{"compound": "hydrogenated amorphous silicon, with 10% H (modelled as H12Si108)", "system": "one triplet O2 molecule", "method": "r²SCAN on r²SCAN+rVV10 geometries", "remark": "not checked against measurements; a learned potential made the glass; the search can miss sites where the gas takes an electron or reacts; for the intact gas, which may also react with the glass; may be too low, as a cell with no path isn't counted; in some cells the gas reacts beyond the saddle, or another electronic state may be lower", "barrier to permeation (highest point of the easiest path through the glass, relative to the free gas, median from one cell) [eV]": 1.44, "barrier to diffusion (highest point of the easiest path through the glass, relative to the lowest site, median from one cell) [eV]": 1.26}
{"compound": "breaking of the Sc-O bond in a cluster model of Sc2O3, Sc(OH)2(H2O)-OSc(OH)2(H2O), on reaction with HF in the aqueous phase", "system": "3 additional explicit H₂O, etchant at 1 mol L⁻¹, path starting with binding of the new group at the metal center", "method": "ωB97M-V/SMD//B3LYP-D4", "remark": "this method missed its lab check; includes the metal's uptake of water; the metal may hold too few waters; forms with a further bridge, which can be much lower, were left out", "ΔE_elec of the product complex vs. separated reactants [kJ/mol]": -169.8}
{"compound": "gas-phase reaction SeCl2 → SeCl + Cl", "method": "PBE0-D3(BJ)", "bond dissociation enthalpy (BDE) at 298 K [kJ/mol]": 247.7, "reaction entropy at a temperature of 298 K and a pressure of 1 bar [J/(mol K)]": 116}
{"compound": "isolated system of one neutral sulfur atom and one neutral rubidium atom", "system": "zero of energy at infinitely separated atoms, lowest electronic state obtained", "method": "scalar-relativistic LDA", "remark": "not checked against measurements", "interatomic potential energy U(r) at r = 1.8 Å [eV]": 2.982, "interatomic potential energy U(r) at r = 2 Å [eV]": -0.241, "interatomic potential energy U(r) at r = 2.2 Å [eV]": -1.870, "interatomic potential energy U(r) at r = 2.4 Å [eV]": -2.615}